monoclinic CuVF7 (P2_1/m, #11) was studied in r2SCAN+U, where its calculated bandgap equals 1.42 eV.
Within r²SCAN, rhombohedral Cs4ZnAs2 (R-3m, #166) is found to have a calculated bandgap of 1.03 eV.
Within GW (G₀W₀@r2SCAN), monoclinic Al3PSe3 (Pc, #7) (start: r²SCAN) is found to have a calculated bandgap of 2.89 eV.
Within r²SCAN, TlTbTe4 (P4/nbm) (remark: 4f levels left out) is found to have a calculated bandgap of 0.25 eV.